DFT results

| compound | symmetry | case | functional | result | experimental value |
|---|---|---|---|---|---|
| Au1 Cu1 O2 | P6₃/mmc | S(O), 1 out of 16 | HISS | net spin moment of the cell 15.75 μB; largest spin moment on one atom 1.037 μB | - |
| zinc-blende InP | F4̄3m | Au(In), 1 out of 16 | GGA-PBEsol | calculated widest gap near the Fermi level 0.293 eV; calculated gap between filled and empty levels 0.000 eV | undoped InP (cubic (-43m), F-43m): band gap 1.35 eV |